crystal & space group & functional & energy relative to the P4/mmm order with 33% unlike pairs [meV/atom] \\
\hline
ordered Ba$_{0.5}$Sr$_{0.5}$HfO$_{3}$ & Fm$\bar{3}$m, No. 225 & PET-MAD-S 1.6 (machine-learned potential) & 4.514 \\